We ran r2SCAN+D3(BJ) on a neutral vacancy on the thorium sublattice (V_Th) in tetragonal ThNAt (P4/nmm) (24-atom cell, μi = μi(pure element)) and found that its formation energy is 13.3 eV. When Zr (β (bcc), Im-3m) is measured, the vacancy formation energy is 1.75 eV. We ran PBEsol on a neutral vacancy (V_Zr) in face-centered cubic zirconium (27-atom cell, μi = μi(pure element)) and found that its formation energy is 2.3 eV.